DFT results

According to r²SCAN, ZrPd2Zn (Fm-3m) has an average volume per atom of 16.3 Å3/atom.
At the r²SCAN level, Li4Ti3O8 (F222) shows an average volume per atom of 9.4 Å3/atom.
According to r²SCAN, Li4SnS4 (I-4) has an average volume per atom of 21.3 Å3/atom.
According to r²SCAN, CsPt3Bi (Cmcm) has an average volume per atom of 28.6 Å3/atom.